{"compound": "initially bare Si0.5Ge0.5(100), with buckled dimers (p(2×2)), after adsorbing 6.5 HCl per nm²", "system": "removal of one surface atom as SiCl4(g), 1.23 nm² cell", "method": "RPBE//r²SCAN+rVV10", "remark": "not checked against measurements; a rebuilt layer, which a real surface needn't reach; an upper bound; one random arrangement of the alloy", "lowest removal energy found among the sites, with any ligands supplied by the surface [eV]": 1.18}
{"compound": "hydroxylated m-HfO2 (-111) surface, terminal OH density 2.3 nm⁻² and bridging OH density 2.3 nm⁻², following replacement of 4.6 OH nm⁻² by Cl", "system": "removal of one surface atom as HfCl4(g), 1.31 nm² supercell", "method": "HSE06//r²SCAN+rVV10", "remark": "not checked against measurements; an upper bound", "lowest removal energy found among the sites, with any ligands supplied by the surface [eV]": 6.27}
{"compound": "initially bare α-Al2O3(0001), after adsorbing 15.3 HF per nm²", "system": "removal of one surface atom as H2O(g), 1.37 nm² cell", "method": "RPBE//r²SCAN+rVV10", "remark": "not checked against measurements; a rebuilt layer, which a real surface needn't reach; an upper bound", "lowest removal energy found among the sites, with any ligands supplied by the surface [eV]": 1.67}
{"compound": "Si(111), with one Cl on each top Si atom, after replacing 2.6 Cl per nm² by F", "system": "removal of one surface atom as SiF(g), 1.15 nm² cell", "method": "HSE06//r²SCAN+rVV10", "remark": "not checked against measurements; an upper bound", "lowest removal energy found among the sites, with any ligands supplied by the surface [eV]": 6.11}
{"compound": "initially clean rutile TiO2(110) with 7.8 adsorbed HCl molecules per nm²", "system": "removal of one surface atom as TiCl4(g), 1.15 nm² supercell", "method": "HSE06//r²SCAN+rVV10", "remark": "not checked against measurements; a rebuilt layer, which a real surface needn't reach; an upper bound; sensitive to the slab's thickness", "lowest removal energy found among the sites, with any ligands supplied by the surface [eV]": 0.12}
{"compound": "Cu(100) surface carrying 15.8 adsorbed nitrogen atoms per nm², with no termination before adsorption", "system": "removal of one surface atom as Cu(g), 1.01 nm² supercell", "method": "r²SCAN+rVV10", "remark": "not checked against measurements; a rebuilt layer, which a real surface needn't reach; an upper bound", "lowest removal energy found among the sites, with any ligands supplied by the surface [eV]": 4.87}
{"compound": "MoS2 nanosheet one layer thick, carrying 5.7 H adatoms per square nanometre", "system": "removal of one surface atom as SH(g), 1.40 nm² supercell", "method": "r²SCAN+rVV10", "remark": "not checked against measurements; an upper bound; this coverage is unstable against its neighbours, or a lower structure was missed", "lowest removal energy found among the sites, with any ligands supplied by the surface [eV]": 0.48}
{"compound": "initially bare Al(110), after adsorbing 26.7 H per nm²", "system": "removal of one surface atom as AlH3(g), 0.90 nm² cell", "method": "r²SCAN+rVV10", "remark": "not checked against measurements; a rebuilt layer, which a real surface needn't reach; an upper bound", "lowest removal energy found among the sites, with any ligands supplied by the surface [eV]": 2.11}